{"compound": "MgZn5S3Te3", "space_group": "Pm", "system": "point defect Li_Zn (site 2 of 5), 1 in 10", "method": "r2SCAN+rVV10", "remark": "doubtful: it includes the strain energy of another functional's geometry", "substitution energy [eV]": -0.2}
{"compound": "Bi2S3", "system": "Sb substituting for S (3-fold site) in a sheet, 1 in 18", "method": "GGA-PBEsol", "substitution energy [eV]": 1.9}
{"compound": "GaAlAs2", "space_group": "P3m1", "system": "point defect Zn_Ga (site 3 of 3), 1 in 9", "method": "r2SCAN meta-GGA", "remark": "doubtful: it includes the strain energy of another functional's geometry", "substitution energy [eV]": 0.9}
{"compound": "Cd2Zn3S5", "space_group": "Cm", "system": "Mg substituting for Zn (site 2 of 3), 1 in 9", "method": "PET-OMat-S (machine-learned potential)", "substitution energy [eV]": -1.3}
{"compound": "alpha-Si3N4", "space_group": "P31c", "system": "point defect O_N (site 3 of 4), 1 in 16", "method": "DFT-LDA", "remark": "doubtful: it includes the strain energy of another functional's geometry", "substitution energy [eV]": 1.1}
{"compound": "Ta2AgAl5", "space_group": "P4/mmm", "system": "Pt substituting for Ag, 1 in 4", "method": "revPBE", "remark": "doubtful: it includes the strain energy of another functional's geometry", "substitution energy [eV]": -2.1}
{"compound": "Sn3SeTe2", "space_group": "P-3m1", "system": "point defect Br_Se, 1 in 4", "method": "MACE-MPA-0 (machine-learned potential)", "substitution energy [eV]": -0.2}
{"compound": "Ba2AgSb", "space_group": "Fm-3m", "system": "point defect Se_Sb, 1 in 8", "method": "MACE-MPA-0 (machine-learned potential)", "substitution energy [eV]": -0.6}